Calculated properties

compound  case  method  remark  segregation energy from the fifth atomic layer to an adatom-bearing site in the top atomic layer (negative if favorable) [eV]  segregation energy E(threefold top-layer site) − E(atomic layer 5) [eV]  energy of segregation to atomic layer 3 from atomic layer 5 (negative values favor segregation) [eV]
GaN(0001)-(2×2)-Ga_ad, clean surface  neutral Y atom on Ga's site, 1.05 nm² cell  HSE06-D3(BJ)//r2SCAN+rVV10  r2SCAN+rVV10 missed its lab check; includes a rearrangement of the surface  -0.15  -1.79  0.03